Formula & Symmetry & Method & Refractive index in the long-wavelength limit & ε$_{∞}$ & Refractive index at a wavelength of 589 nm & Birefringence Δn at long wavelengths & Δn at 589 nm & Reciprocal dispersive power \\
\hline
Rb2LaYSe4 & P2/m & r²SCAN+rVV10 shifted to the HSE06 gap & 2.24 & 5.03 & 2.39 & 0.111 & 0.152 & 11 \\